Simulation summary

At the PBEsol level, Ti3Si (Pm-3n) shows a mean atomic volume of 15 Å3/atom. According to PBEsol, Ba substituting for Ca in CaV2O5 (P21/m) (1 in 4) (remark: doubtful: it relaxed to a cell whose proportions differ from the given one's by over 8%) has an energy of substitution of 0.3 eV. At the optPBE-vdW level, a neutral Te-on-Sc antisite in ScTeS (Cmcm) (36-atom cell) shows a density of electronic states g(E) within roughly 0.4 eV on either side of the Fermi level of 0.259 states/eV per atom. At the optPBE-vdW level, InGa2Al2Sb5(010) (Cm) (8.8 Å slab) (remark: doubtful: it includes the strain energy of another functional's geometry) shows a surface energy per unit area of 0.5 J/m^2. At the PET-OMat-S+D3(BJ) (machine-learned potential) level, a nanosheet of Hf2S2SeTe (Pm) (1 ML) shows a formation energy from the elements of -1.3 eV/atom. At the r²SCAN level, bromine incorporated on the oxygen sublattice in LiNbO3-type MgTiO3 (R3c) (1 out of 24) shows an energy of substitution of 6.1 eV. According to HSE03, VSiO3 (C2/c) (remark: not the ground state) has a net spin moment of 0.6 μB per atom. At the LDA level, Mg2NiSO3 (Amm2) shows a formation energy from the elements of -2.1 eV/atom. At the r²SCAN level, the neutral copper interstitial in Mg2STe (R3m) (64-atom supercell, referenced to the pure elements) shows a defect formation enthalpy ΔHf of 2.4 eV. At the vdW-DF2 level, TiNbGe (I4/mmm) (remark: doubtful: it includes the strain energy of another functional's geometry) shows a formation energy from the elements of -0.3 eV/atom. According to r²SCAN, bismuth incorporated on the magnesium sublattice in MgGa2Te4 (I-4) (1 out of 5) has an a-axis lattice constant of 6.371 angstrom, a c lattice constant of 11.56 angstrom, a mean dopant-site bond length (CN = 4) of 3.057 angstrom and a relative change in mean atomic volume of 2.550 %. At the LDA level, strontium incorporated on the barium sublattice in BaTaSe3 (P6_3/mmc) (1 out of 6) (remark: doubtful: it includes the strain energy of another functional's geometry) shows an energy of substitution of 0.7 eV. According to PET-OMAD-S (machine-learned potential), InAl2P2Sb (I-4m2) has a bulk modulus B of 65 GPa. According to PBEsol+DMFT, a neutral tantalum vacancy (next to 12 Fe, 1 Ga and 3 Nb) in Ta2NbFe8Ga (P3m1) (36-atom host supercell) has a long-time d-shell moment in the paramagnet (maximum over sites) of 0.951 Bohr magnetons and a largest instantaneous d-shell magnetic moment of 1.979 Bohr magnetons. At the EV93 level, BaMnP2Se8 (P-3) (remark: doubtful: the gap is so narrow that the bands may be inverted) shows a conduction-band effective mass of 1.37 m_e. According to MN15-L, LiAg4Zn4 (I4/mmm) has a density of electronic states g(E) within roughly 0.4 eV on either side of the Fermi level of 0.254 states/eV per atom.